Simulation summary

1. fcc Pt(100) on top of tetragonal InGaSb$_2$(001) [zincblende (100)]: r2SCAN+rVV10 (remark: this method failed a lab check: work of separation) work of separation 3.13 J/m^2
2. cubic SrMnO$_3$(100)/tetragonal BaSrTi$_2$O$_6$(110) [perovskite (100)] heterojunction: r2SCAN+rVV10 with HSE06 band edges valence band offset (SrMnO$_3$ relative to BaSrTi$_2$O$_6$) 0.07 eV, conduction band offset (SrMnO$_3$ relative to BaSrTi$_2$O$_6$) -1.28 eV
3. orthorhombic Zr$_3$AlN(010) on top of cubic ZnS(110): r2SCAN+rVV10 shortest interatomic distance across the interface 2.60 Å, interfacial dipole energy -0.48 eV
4. PdCu$_3$/SiGe(110) Schottky contact: r2SCAN with HSE06 band edges (remark: this method failed its lab check) n-type barrier height 0.69 eV, p-type barrier height 0.35 eV